DFT results

Q: What does PET-MAD-S 1.6 (machine-learned potential) give for Sn4Si7C in P3m1?
A: The arithmetic mean of the Voigt and Reuss shear moduli is 23.03 GPa, the polycrystalline Young's modulus (Hill) is 62.16 GPa, the elastic constant C11 is 88.19 GPa, the elastic constant C12 is 66.67 GPa, the elastic constant C13 is 40.08 GPa and the elastic constant C33 is 155.0 GPa.

Q: What does PET-OMAD-S (machine-learned potential) give for Cd3SSeTe in Imm2?
A: The ΔHf is -0.40 eV per atom.

Task: estimate the r²SCAN+D3(BJ) result for C10H8N2O2Te in P-1 (remark: doubtful: it relaxed to a cell whose proportions differ from the given one's by over 8%).
Answer: ΔHf -0.07 eV per atom

Task: estimate the HISS result for La4Zn4Al3In in Pm (under uniaxial strain of -1.5% in the [100] direction).
Answer: average volume per atom 23.7 Å3/atom

Q: What does GGA-PBEsol give for RbAg2TlSe2 in P-3m1 (ordered P-3m1 structure with 62% unlike-atom pairs)?
A: The theoretical electronic band gap is 0.28 eV.

Task: estimate the PET-OMat-S (machine-learned potential) result for Mg2NbO3 in P-3m1.
Answer: elastic constant C44 137.8 GPa, Poisson's ratio νH in the Hill approximation 0.216, longitudinal acoustic velocity (polycrystalline average) 8.316 km s⁻¹, polycrystalline shear wave velocity 5.005 km s⁻¹ and Debye temperature from elastic wave velocities 763.2 K

Q: What does BEEF-vdW give for RbCuGeF6 in P312?
A: The theoretical smallest direct gap is 0.686 eV.

Q: What does GGA-PBEsol give for Ca2MgNi4Sn3 in P-4m2?
A: The ΔHf is -0.39 eV per atom.